Simulation summary

When Ag2In2Te3Se (C2) is calculated with r2SCAN+rVV10, the phonon free energy at 50 K is 18 meV/atom, the phonon free energy at 100 K is 9 meV/atom, the phonon free energy at 200 K is -23 meV/atom, the phonon free energy at 298 K is -66 meV/atom, the phonon free energy at 600 K is -242 meV/atom and the phonon free energy at 1000 K is -537 meV/atom.
When SnTi3 (Cmcm, No. 63) is calculated with DFT-r2SCAN, the phonon free energy at 50 K is 33 meV/atom, the phonon free energy at 100 K is 30 meV/atom, the phonon free energy at 200 K is 14 meV/atom, the phonon free energy at 298 K is -13 meV/atom, the phonon free energy at 600 K is -138 meV/atom and the phonon free energy at 1000 K is -364 meV/atom.
We ran DFT-r2SCAN on Hf2ON2 (I4/mmm) and found that its phonon free energy at 50 K is 68 meV/atom, its phonon free energy at 100 K is 66 meV/atom, its phonon free energy at 200 K is 56 meV/atom, its phonon free energy at 298 K is 37 meV/atom, its phonon free energy at 600 K is -53 meV/atom and its phonon free energy at 1000 K is -229 meV/atom.
When TaW (Fd-3m, No. 227) is calculated with DFT-r2SCAN, the phonon free energy at 50 K is 27 meV/atom, the phonon free energy at 100 K is 24 meV/atom, the phonon free energy at 200 K is 4 meV/atom, the phonon free energy at 298 K is -26 meV/atom, the phonon free energy at 600 K is -164 meV/atom and the phonon free energy at 1000 K is -407 meV/atom.